Q: What does vdW-DF give for Au1 Co1 Sn2 (space group No. 164)?
A: The θD^el is 220.0 K.

Q: What does PBEsol give for Ba1 Zn2 (space group No. 74)?
A: The θD^el is 151.9 K.

Q: What does HSE06 give for Ir2PtPd (space group P4/mmm)?
A: The θD^el is 370.9 K.

Task: estimate the HSE06 result for Ag1 K5 O2 Po1 (space group No. 123).
Answer: θD^el 188.4 K

Q: What does LDA give for Al2 Ga1 Zr1 (space group No. 123)?
A: The θD^el is 435.7 K.

Task: estimate the PBEsol result for Al1 Cd2 In3 S8 (space group No. 166).
Answer: θD^el 282.5 K

Q: What does PBEsol give for Ba3 Ge3 Pb2 Sb1 Sr3 (space group No. 5)?
A: The θD^el is 191.2 K.

Q: What does r²SCAN give for Cd1 Ge1 O6 Te1 (space group No. 149)?
A: The θD^el is 454.7 K.

Q: What does HSE06 give for Ir1 K1 S2 (space group No. 194)?
A: The θD^el is 320.9 K.

Task: estimate the SevenNet-0 (machine-learned potential) result for Np1 P1 (space group No. 187).
Answer: θD^el 218.2 K

Task: estimate the r²SCAN result for Mg1 Mn1 Rh2 (space group No. 225) (remark: not the ground state).
Answer: θD^el 394.8 K

Task: estimate the r²SCAN result for TiTaNbCo (space group F-43m) (on the lattice of TiTaMoCo).
Answer: θD^el 356.5 K

Q: What does r²SCAN give for H2 Na2 Te1 (space group No. 15)?
A: The θD^el is 220.3 K.

Task: estimate the r²SCAN result for Cu1 Ti1 Zr1 (space group No. 65).
Answer: θD^el 367.2 K

Q: What does PET-OMat-S (machine-learned potential) give for Ge1 Pt1 Sm1 (space group No. 63)?
A: The θD^el is 224.6 K.

Q: What does PBEsol give for Hf3Pt2NiGe3 (space group P3m1)?
A: The θD^el is 303.3 K.